Computed values

[r2SCAN] F-43m ZnSe containing 6.9×10²⁰ cm⁻³ of Br_Se defects (3.12% of Se sites), neutral dopants arranged periodically, cell fixed to the undoped r2SCAN cell (remark: the same calculation in HSE06 missed its lab check): spin–orbit coupling (SOC) correction to the optical mass for rigid-band filling of the pure host to the same electron density = 0.0 %
[r2SCAN] c-Ge (Fd-3m) at a substitutional Mg doping level of 6.8×10²⁰ cm⁻³ (atomic fraction 1.56%), periodic array of neutral dopants, at the undoped r2SCAN lattice, conduction band edge taken at L (remark: the same calculation in HSE06 missed its lab check): change in m_opt with SOC relative to without SOC (undoped host, RBA, matched hole density) = 9 %
[r2SCAN] F-43m CdTe containing 9.0×10²⁰ cm⁻³ of I_Te defects (6.25% of Te sites), neutral dopants in a periodic supercell, undoped r2SCAN+rVV10 lattice parameters (remark: the same calculation in HSE06 missed its lab check): spin–orbit coupling (SOC) correction to the optical mass for rigid-band filling of the pure host to the same electron density = 1 %
[r2SCAN] F-43m AlAs containing 3.4×10²⁰ cm⁻³ of Se_As defects (1.56% of As sites), neutral dopants arranged periodically, cell fixed to the undoped r2SCAN cell (remark: the same calculation in HSE06 missed its lab check): spin–orbit coupling (SOC) correction to the optical mass for rigid-band filling of the pure host to the same electron density = 0.0 %
[r2SCAN] ZnTe (F-43m) with a substitutional iodine concentration of 1.1×10²¹ cm⁻³ (6.25% of the tellurium sublattice), neutral dopants in a periodic supercell, undoped r2SCAN+rVV10 lattice parameters (remark: the same calculation in HSE06 missed its lab check): spin–orbit coupling (SOC) correction to the optical mass for rigid-band filling of the pure host to the same electron density = 1 %
[r2SCAN] GaAlAs2 (space group P-4m2) in which Si replaces 6.25% of the Ga atoms (6.8×10²⁰ cm⁻³), ordered alloy, neutral dopants in a periodic supercell, undoped r2SCAN lattice parameters (remark: the same calculation in HSE06 missed its lab check): spin–orbit coupling (SOC) correction to the optical mass for rigid-band filling of the pure host to the same electron density = 0.0 %
[r2SCAN] In2O3 (cubic, Ia-3) with a substitutional Br content of 9.5×10²⁰/cm³ (2.08% of O lattice sites), neutral dopants arranged periodically, cell fixed to the undoped r2SCAN cell (remark: the same calculation in HSE06 missed its lab check): spin–orbit coupling (SOC) correction to the optical mass for rigid-band filling of the pure host to the same electron density = 0.0 %
[r2SCAN] hydrogen-doped cubic SrTiO3 (space group Pm-3m), 4.17% O-site substitution, 2.1×10²¹ cm⁻³, neutral dopants arranged periodically, cell fixed to the undoped r2SCAN cell (remark: the same calculation in HSE06 missed its lab check): spin–orbit coupling (SOC) correction to the optical mass for rigid-band filling of the pure host to the same electron density = 0.0 %